Simulation summary

Task: estimate the r²SCAN shifted to the HSE06 gap result for Y$_3$InS$_6$ (Cmc2$_1$, No. 36).
Answer: refractive index in the long-wavelength limit 2.43, high-frequency dielectric constant ε$_∞$ 5.90, index of refraction n for 589 nm light 2.56, long-wavelength Δn 0.083, birefringence at 589 nm 0.098 and Abbe value 14

Q: What does r²SCAN+U shifted to the HSE06 gap give for BaCoO3 (C2)?
A: The refractive index in the long-wavelength limit is 2.58, the high-frequency dielectric constant ε$_∞$ is 6.67, the index of refraction n for 589 nm light is 3.05, the long-wavelength Δn is 0.188, the birefringence at 589 nm is 0.145 and the photon energy hν at the 1 per micron onset of direct absorption is 2.33 eV.

Task: estimate the r²SCAN+rVV10 shifted to the HSE06 gap result for K$_2$PmBiSe$_4$ (P2/m, No. 10).
Answer: refractive index in the long-wavelength limit 2.61, high-frequency dielectric constant ε$_∞$ 6.80, index of refraction n for 589 nm light 2.89, long-wavelength Δn 0.236, birefringence at 589 nm 0.377 and photon energy hν at the 1 per micron onset of direct absorption 2.73 eV

Q: What does r²SCAN+U shifted to the HSE06 gap give for LuWO4 (I41/a)?
A: The refractive index in the long-wavelength limit is 2.22, the high-frequency dielectric constant ε$_∞$ is 4.91, the index of refraction n for 589 nm light is 2.28, the long-wavelength Δn is 0.060, the birefringence at 589 nm is 0.139 and the photon energy hν at the 1 per micron onset of direct absorption is 1.89 eV.

Experiment gives FeO2H (Cmcm) a refractive index of 2.2 (lepidocrocite (γ), at 589 nm, anisotropic crystal) and a size of the birefringence of 0.57 (lepidocrocite, at 589 nm).
Task: estimate the r²SCAN+U shifted to the HSE06 gap result for lepidocrocite (FeO$_2$H) (Cmcm, No. 63).
Answer: refractive index in the long-wavelength limit 2.12, high-frequency dielectric constant ε$_∞$ 4.48, index of refraction n for 589 nm light 2.22, long-wavelength Δn 0.271, birefringence at 589 nm 0.344 and Abbe value 14

Task: estimate the r²SCAN+U+rVV10 shifted to the HSE06 gap result for K$_2$VBr$_2$Cl$_4$ (I4/m, No. 87).
Answer: refractive index in the long-wavelength limit 1.98, high-frequency dielectric constant ε$_∞$ 3.91, index of refraction n for 589 nm light 2.15, long-wavelength Δn 0.022, birefringence at 589 nm 0.044 and photon energy hν at the 1 per micron onset of direct absorption 2.45 eV

Task: estimate the r²SCAN shifted to the HSE06 gap result for ordered BeTe$_{0.5}$Se$_{0.5}$ (I$\bar{4}$2d, No. 122).
Answer: refractive index in the long-wavelength limit 2.51, high-frequency dielectric constant ε$_∞$ 6.28, index of refraction n for 589 nm light 2.62, long-wavelength Δn 0.003, birefringence at 589 nm 0.003 and Abbe value 18

Task: estimate the r²SCAN+U shifted to the HSE06 gap result for CuMgMn$_4$O$_8$ (P1, No. 1).
Answer: refractive index in the long-wavelength limit 2.25, high-frequency dielectric constant ε$_∞$ 5.08, index of refraction n for 589 nm light 2.52, long-wavelength Δn 0.139, birefringence at 589 nm 0.131 and photon energy hν at the 1 per micron onset of direct absorption 2.12 eV

Q: What does r²SCAN+U shifted to the HSE06 gap give for Li6Fe2O7 (P-1)?
A: The refractive index in the long-wavelength limit is 2.18, the high-frequency dielectric constant ε$_∞$ is 4.75, the index of refraction n for 589 nm light is 2.35, the long-wavelength Δn is 0.318, the birefringence at 589 nm is 0.429 and the photon energy hν at the 1 per micron onset of direct absorption is 2.79 eV.

Q: What does r²SCAN+rVV10 shifted to the HSE06 gap give for Ag5GaBr8 (I-4m2)?
A: The refractive index in the long-wavelength limit is 1.92, the high-frequency dielectric constant ε$_∞$ is 3.69, the index of refraction n for 589 nm light is 1.98, the long-wavelength Δn is 0.012, the birefringence at 589 nm is 0.024 and the Abbe value is 18.

Q: What does r²SCAN shifted to the HSE06 gap give for CaYCuS$_3$ (Pnma, No. 62)?
A: The refractive index in the long-wavelength limit is 2.42, the high-frequency dielectric constant ε$_∞$ is 5.85, the index of refraction n for 589 nm light is 2.58, the long-wavelength Δn is 0.079, the birefringence at 589 nm is 0.124 and the photon energy hν at the 1 per micron onset of direct absorption is 2.50 eV.

Q: What does r²SCAN+rVV10 shifted to the HSE06 gap give for Rb$_4$InI$_5$ (I4, No. 79)?
A: The refractive index in the long-wavelength limit is 1.85, the high-frequency dielectric constant ε$_∞$ is 3.44, the index of refraction n for 589 nm light is 1.93, the long-wavelength Δn is 0.026, the birefringence at 589 nm is 0.053 and the Abbe value is 14.

In the lab, In2S3 (β, I41/amd) shows an electronic permittivity of 6.5 (300 K, n-type). In the lab, In2S3 (γ, P-3m1) shows a refractive index of 2.84 (300 K, Sb-doped).
Task: estimate the r²SCAN+rVV10 shifted to the HSE06 gap result for trigonal In$_2$S$_3$.
Answer: refractive index in the long-wavelength limit 2.66, high-frequency dielectric constant ε$_∞$ 7.06, index of refraction n for 589 nm light 2.94, long-wavelength Δn 0.022, birefringence at 589 nm 0.022 and photon energy hν at the 1 per micron onset of direct absorption 2.00 eV

Q: What does r²SCAN shifted to the HSE06 gap give for CaTeO$_4$ (Pbcn, No. 60)?
A: The refractive index in the long-wavelength limit is 1.80, the high-frequency dielectric constant ε$_∞$ is 3.25, the index of refraction n for 589 nm light is 1.83, the long-wavelength Δn is 0.056, the birefringence at 589 nm is 0.061 and the Abbe value is 41.

Q: What does r²SCAN+U shifted to the HSE06 gap give for BaCoCm$_2$O$_5$ (Immm, No. 71)?
A: The refractive index in the long-wavelength limit is 2.16, the high-frequency dielectric constant ε$_∞$ is 4.66, the index of refraction n for 589 nm light is 2.22, the long-wavelength Δn is 0.035, the birefringence at 589 nm is 0.044 and the Abbe value is 24.

Q: What does r²SCAN shifted to the HSE06 gap give for EuSeO$_3$ (Pnma, No. 62)?
A: The refractive index in the long-wavelength limit is 2.33, the high-frequency dielectric constant ε$_∞$ is 5.44, the index of refraction n for 589 nm light is 2.22, the long-wavelength Δn is 0.329, the birefringence at 589 nm is 0.666 and the photon energy hν at the 1 per micron onset of direct absorption is 1.79 eV.

Q: What does r²SCAN shifted to the HSE06 gap give for RbSc(SeO$_4$)$_2$ (P$\bar{3}$, No. 147)?
A: The refractive index in the long-wavelength limit is 1.66, the high-frequency dielectric constant ε$_∞$ is 2.75, the index of refraction n for 589 nm light is 1.68, the long-wavelength Δn is 0.011, the birefringence at 589 nm is 0.011 and the Abbe value is 50.

Task: estimate the r²SCAN shifted to the HSE06 gap result for Na$_4$LiIO$_6$ (C2/m, No. 12).
Answer: refractive index in the long-wavelength limit 1.68, high-frequency dielectric constant ε$_∞$ 2.81, index of refraction n for 589 nm light 1.70, long-wavelength Δn 0.029, birefringence at 589 nm 0.032 and Abbe value 42

Q: What does r²SCAN shifted to the HSE06 gap give for NaCa$_3$OsO$_6$ (R$\bar{3}$c, No. 167)?
A: The refractive index in the long-wavelength limit is 2.08, the high-frequency dielectric constant ε$_∞$ is 4.31, the index of refraction n for 589 nm light is 2.20, the long-wavelength Δn is 0.026, the birefringence at 589 nm is 0.033 and the photon energy hν at the 1 per micron onset of direct absorption is 2.74 eV.

Q: What does r²SCAN shifted to the HSE06 gap give for KAuH$_2$F$_8$ (C2/m, No. 12)?
A: The refractive index in the long-wavelength limit is 1.56, the high-frequency dielectric constant ε$_∞$ is 2.44, the index of refraction n for 589 nm light is 1.59, the long-wavelength Δn is 0.059, the birefringence at 589 nm is 0.062 and the Abbe value is 28.

Task: estimate the r²SCAN+rVV10 shifted to the HSE06 gap result for ordered SeI$_{0.5}$Br$_{0.5}$ (C2/c, No. 15).
Answer: refractive index in the long-wavelength limit 3.54, high-frequency dielectric constant ε$_∞$ 12.5, index of refraction n for 589 nm light 3.94, long-wavelength Δn 2.545, birefringence at 589 nm 4.080 and photon energy hν at the 1 per micron onset of direct absorption 1.16 eV

Q: What does r²SCAN+rVV10 shifted to the HSE06 gap give for C$_8$H$_5$ClN$_4$ (P$\bar{1}$, No. 2)?
A: The refractive index in the long-wavelength limit is 1.84, the high-frequency dielectric constant ε$_∞$ is 3.38, the index of refraction n for 589 nm light is 1.90, the long-wavelength Δn is 0.573, the birefringence at 589 nm is 0.656 and the Abbe value is 18.

Task: estimate the r²SCAN+rVV10 shifted to the HSE06 gap result for RbLiSbCl$_6$ (P312, No. 149).
Answer: refractive index in the long-wavelength limit 1.84, high-frequency dielectric constant ε$_∞$ 3.39, index of refraction n for 589 nm light 1.89, long-wavelength Δn 0.016, birefringence at 589 nm 0.076 and photon energy hν at the 1 per micron onset of direct absorption 1.01 eV

Task: estimate the r²SCAN+rVV10 shifted to the HSE06 gap result for RbLi2TeI (I4mm).
Answer: refractive index in the long-wavelength limit 1.98, high-frequency dielectric constant ε$_∞$ 3.94, index of refraction n for 589 nm light 2.07, long-wavelength Δn 0.015, birefringence at 589 nm 0.023 and Abbe value 16